Calculated properties

Compound & Symmetry & Case & Functional & Result \\
\hline
TaLaBa$_2$O$_6$ & C2/m, monoclinic & under biaxial strain of -1% in the (001) plane & PET-OMAD-S (machine-learned potential) & strain energy E$_s$ 1.248 meV/atom; mean biaxial stress (tension positive) -1.248 GPa \\
AlRu$_2$Nb & Fm$\bar{3}$m, cubic & under biaxial strain of +1.5% in the (001) plane & PET-OMat-S (machine-learned potential) & strain energy E$_s$ 8.375 meV/atom; mean biaxial stress (tension positive) 5.968 GPa \\
MgAg2SnSe4 & I-42m & +1% biaxial strain in the (100) plane, other dimensions held & SevenNet-l3i5+D3(BJ) (machine-learned potential) & strain energy E$_s$ 1.739 meV/atom; mean biaxial stress (tension positive) 0.999 GPa \\
SnHf$_2$Se$_6$ & P$\bar{3}$m1, trigonal & under biaxial strain of +1% in the (0001) plane & LDA & strain energy E$_s$ 2.101 meV/atom; mean biaxial stress (tension positive) 1.394 GPa \\
Zn$_2$La$_2$PSbO$_2$ & P4mm, tetragonal & +3% axial strain in the [100] direction & LDA & strain energy E$_s$ 6.583 meV/atom; uniaxial stress (+ tensile, − compressive) 3.733 GPa \\
BiCuS$_2$ & Pnma, orthorhombic & -0.8% axial strain in the [001] direction & PET-OMat-S+D3(BJ) (machine-learned potential) & strain energy E$_s$ 0.231 meV/atom; uniaxial stress (+ tensile, − compressive) -0.441 GPa \\
In2BiSbS2 & Cm & -3% uniaxial strain along [010], other dimensions held & vdW-DF3-opt1 & strain energy E$_s$ 6.135 meV/atom; uniaxial stress (+ tensile, − compressive) -2.240 GPa \\
MgCd2HgSe4 & I-42m & +2.4% biaxial strain in the (001) plane, other dimensions held & r²SCAN & strain energy E$_s$ 10.30 meV/atom; mean biaxial stress (tension positive) 2.302 GPa \\
Al4NAs3 & Amm2 & +1% biaxial strain in the (001) plane & r²SCAN & strain energy E$_s$ 1.394 meV/atom; mean biaxial stress (tension positive) 1.164 GPa \\
coesite (SiO$_2$) & C2/c, monoclinic & under biaxial strain of -1% in the (010) plane & vdW-DF3-opt1 & strain energy E$_s$ 1.681 meV/atom; mean biaxial stress (tension positive) -2.257 GPa \\
Sn$_2$Cd$_2$AsSb$_3$ & C2, monoclinic & +1.5% axial strain in the [100] direction & B3LYP+SOC & strain energy E$_s$ 1.231 meV/atom; uniaxial stress (+ tensile, − compressive) 0.780 GPa \\
β-InSe & P63/mmc & +0.5% uniaxial strain along [11-20] & rVV10 & strain energy E$_s$ 0.112 meV/atom; uniaxial stress (+ tensile, − compressive) 0.241 GPa \\